Calculated properties

Within SG4, PdSn3P4 [I-42m] is found to have a density of states within about 0.2 eV of the Fermi level of 0.086 states/eV per atom.

NaSrRhF6 [P312, No. 149] (+1.6% (0001) biaxial strain) was studied in HSE06, where its volume equals 15.4 Å³ per atom.